Computed values

| compound | symmetry | system | theory | remark | work function [eV] |
|---|---|---|---|---|---|
| yttrium aluminum oxide Y6Al2O | Fm-3m, no. 225 | (111) surface plane, thickness t = 21.8 Å | HSE06 | - | 3.56 |
| lead monoselenide | P63/mmc, no. 194 | (11-20) surface plane, thickness t = 6.3 Å | r2SCAN | - | 4.48 |
| yttrium palladium silicide YPd2Si2 | I4/mmm, no. 139 | (100) surface plane, thickness t = 10.2 Å | HSE06 | - | 4.34 |
| Ti-Ni compound Ti3Ni5 | P4/mmm, no. 123 | (110) surface plane, thickness t = 6.5 Å | PBEsol | - | 4.39 |
| Ir-Rh compound IrRh8 | I4/mmm, no. 139 | (001) surface plane, thickness t = 3.8 Å | r2SCAN | - | 5.25 |
| Sc-Ag-Zn compound Sc4AgZn | P4/mmm, no. 123 | (110) surface plane, thickness t = 4.6 Å | HSE06 | doubtful: the differences between the cells may be largely numerical noise or rounding | 3.13 |
| magnesium boride Mg2B | C2/m, no. 12 | (100) surface plane, thickness t = 10.8 Å | r2SCAN+rVV10 | - | 3.61 |
| Sc-Hf-Cu compound ScHfCu | - | (100) slab, about 8 Å thick, with nickel in place of the outermost copper | r2SCAN | - | 3.58 |
| Ag-Cu compound Ag3Cu2 | P4mm, no. 99 | (110) surface plane, thickness t = 6.1 Å | HSE06 | doubtful | 4.30 |
| yttrium silver silicide YAgSi | Pnma, no. 62 | (001) surface plane, thickness t = 11.9 Å | r2SCAN | - | 2.86 |
| MoCr | - | (010) film, about 11 Å thick ({110} on the underlying cubic axes), with Ta for the outermost Cr | SOGGA | - | 5.03 |
| Mg-Pd compound Mg2Pd | I4/mcm, no. 140 | (100) surface plane, thickness t = 6.3 Å | r2SCAN+SOC | - | 3.36 |
| Ca-Ag compound Ca2Ag | - | (10-10) slab, about 7 Å thick, with strontium in place of the outermost calcium | PBEsol | - | 2.54 |
| nickel diselenide | I41/amd, no. 141 | (110) surface plane, thickness t = 9.7 Å | r2SCAN | - | 4.98 |
| Ni-In-Sn compound Ni2InSn2 | - | (100) slab, t_film ≈ 9 Å, surface ∥ parent {100}_tet, Sb replacing the outermost Sn | HSE06 | - | 4.44 |
| As3B5PSb | R3m, no. 160 | (11-20) surface plane, thickness t = 5.1 Å | MS-PBEl | - | 5.36 |
| Rh-In compound Rh3In | Pmmn, no. 59 | (100) surface plane, thickness t = 9.0 Å | r2SCAN | - | 4.75 |
| V-Rh compound V4Rh5 | I4/mmm, no. 139 | (110) surface plane, thickness t = 11.3 Å | LDA | - | 4.56 |
| uranium iron silicide UFeSi | Pnma, no. 62 | (010) surface plane, thickness t = 7.7 Å | LDA | - | 4.37 |
| Ag-Al compound Ag2Al | P4/nmm, no. 129 | (001) surface plane, thickness t = 12.0 Å | r2SCAN | - | 4.59 |
| ordered In0.25Ga0.75Se | - | Si substitutional on Ga (site 1 of 3) in a sheet, with 8.33% silicon | HSE06 | doubtful | 3.91 |
| As2BaMnO8 | C2/m, no. 12 | (100) surface plane, thickness t = 4.0 Å | PBEsol+SOC | not the ground state; doubtful | 6.40 |
| Nb-Mo compound NbMo6 | R-3, no. 148 | (10-10) surface plane, thickness t = 3.4 Å | PBEsol | - | 4.48 |
| GeLa6Se5 | C2/m, no. 12 | (010) surface plane, thickness t = 12.8 Å | r2SCAN+SOC | - | 2.35 |
| Pt3Ni | I4/mmm | (100) surface, 3.8 Å film | HSE06 | doubtful | 5.38 |
| Mg-Ti-Cu-In compound MgTiCuIn | - | (110) slab, about 11 Å thick, with tin in place of the outermost indium | PBEsol | - | 4.08 |
| Ti-Co-Cu compound Ti3Co2Cu | P-3m1, no. 164 | (10-10) surface plane, thickness t = 10.9 Å | r2SCAN | doubtful | 3.59 |
| niobium tungsten chromium carbide Nb2WCrC2 | P4mm, no. 99 | (110) surface plane, thickness t = 11.1 Å | r2SCAN | - | 4.48 |
| Ru5Rh | P-6m2 | (11-20) surface, 5.4 Å film | r2SCAN | - | 4.55 |
| Sc-Au-Ag compound ScAuAg | - | (110) slab, about 7 Å thick, with cadmium in place of the outermost silver | PBEsol | - | 4.29 |
| ScZr8 | I4/mmm | (001) surface, 8.8 Å film | r2SCAN | - | 3.76 |
| scandium hafnium nitride Sc5HfN6 | C2/m, no. 12 | (010) surface plane, thickness t = 4.7 Å | r2SCAN | doubtful | 2.63 |